trigonal Mn2NiO8 in P-3, 120° spin spiral / rev-vdW-DF2 / mean nearest-neighbour (NN) spacing 1.649 angstrom
rock-salt cadmium(II) oxide, -4.5% [001] uniaxial strain, lateral dimensions fixed / r2SCAN meta-GGA / mean nearest-neighbour (NN) spacing 2.247 angstrom / min. Cd–1NN distance 2.247 angstrom / largest Cd–ligand distance in the first coordination shell 2.353 angstrom
cubic vanadium disulfide (VS2) in Pa-3, uudd state / GGA-PBEsol / mean nearest-neighbour (NN) spacing 2.258 angstrom
YMn3Ga9 in C2/m, +3% uniaxial strain along [001], other dimensions held / GGA-PBEsol / mean nearest-neighbour (NN) spacing 2.576 angstrom / min. Mn–1NN distance 2.500 angstrom / largest Mn–ligand distance in the first coordination shell 2.720 angstrom
Sn2SSe, 2D form, ε_biax = +2.25% in plane / GGA-PBEsol / mean nearest-neighbour (NN) spacing 2.620 angstrom / thickness d from the bottommost to the topmost atom 2.720 angstrom / min. S–1NN distance 2.555 angstrom / largest S–ligand distance in the first coordination shell 2.761 angstrom
Bi2O2ClBr, 2D form, ε_biax = +1% in plane / r2SCAN meta-GGA / mean nearest-neighbour (NN) spacing 2.602 angstrom / thickness d from the bottommost to the topmost atom 5.453 angstrom / min. Bi–1NN distance 2.328 angstrom / largest Bi–ligand distance in the first coordination shell 2.329 angstrom
monoclinic Co2Ag3Al2 in C2/m, under biaxial strain of -2.4% in the (001) plane, other dimensions fixed / r2SCAN meta-GGA / mean nearest-neighbour (NN) spacing 2.492 angstrom / min. Ag–1NN distance 2.604 angstrom / largest Ag–ligand distance in the first coordination shell 3.002 angstrom
Y2Pt in Pnma, +2% biaxial strain in the (100) plane, other dimensions held / r2SCAN meta-GGA / mean nearest-neighbour (NN) spacing 2.834 angstrom / min. Y–1NN distance 2.818 angstrom / largest Y–ligand distance in the first coordination shell 3.076 angstrom
BaCaMn4As4 in Pm, +2% biaxial strain in the (001) plane, other dimensions held / GGA-PBEsol / mean nearest-neighbour (NN) spacing 2.557 angstrom / min. Ca–1NN distance 3.048 angstrom / largest Ca–ligand distance in the first coordination shell 3.242 angstrom
tetragonal In8As7Sb in P-4m2, under biaxial strain of +3.6% in the (001) plane, other dimensions fixed / r2SCAN meta-GGA / mean nearest-neighbour (NN) spacing 2.717 angstrom / min. As–1NN distance 2.702 angstrom / largest As–ligand distance in the first coordination shell 2.741 angstrom
orthorhombic cobalt metagermanate (CoGeO3) in Cmcm, at the lattice parameters of MnGeO3 / r2SCAN meta-GGA / mean nearest-neighbour (NN) spacing 1.933 angstrom / mean bond length between the Co site and its 8 nearest neighbours 2.308 angstrom
trigonal SrPbMgH6 in P3m1, applied [0001]–[1-100] shear of +3.6% / HSE06 hybrid DFT / mean nearest-neighbour (NN) spacing 2.041 angstrom / min. Mg–1NN distance 1.885 angstrom / largest Mg–ligand distance in the first coordination shell 2.127 angstrom
orthorhombic NbCuAl in Imma, at the lattice parameters of ZrCuAl / r2SCAN meta-GGA / mean nearest-neighbour (NN) spacing 2.710 angstrom / mean bond length between the Nb site and its 16 nearest neighbours 3.063 angstrom
211 MAX phase vanadium aluminum carbide, under biaxial strain of -2.4% in the (11-20) plane, other dimensions fixed / r2SCAN meta-GGA / mean nearest-neighbour (NN) spacing 2.149 angstrom / min. V–1NN distance 1.983 angstrom / largest V–ligand distance in the first coordination shell 1.998 angstrom
rhombohedral KTcCl6 in R-3m, applied [1-100]–[11-20] shear of +3.38% / r2SCAN meta-GGA / mean nearest-neighbour (NN) spacing 2.437 angstrom / min. Cl–1NN distance 2.304 angstrom / largest Cl–ligand distance in the first coordination shell 2.305 angstrom
CdSnO2 in Pmn21, +1.5% uniaxial strain along [010], other dimensions held / r²SCAN+rVV10 / mean nearest-neighbour (NN) spacing 2.248 angstrom / min. Sn–1NN distance 2.161 angstrom / largest Sn–ligand distance in the first coordination shell 2.167 angstrom